DFT results

| crystal | case | functional | remark | initial-state O 1s binding-energy shift (relative to its element's mean in the defect-free film) [eV] |
|---|---|---|---|---|
| melt-quenched amorphous InGaZnO4 (quench rate 270 K/ps) | O atom (neighbours Ga at 1.84 Å (which has 4 O), Ga at 1.91 Å (4 O), Ga at 1.96 Å (4 O)), defect-free quenched configuration #3 | r2SCAN meta-GGA | not checked against measurements; a learned potential made the glass | 0.91 |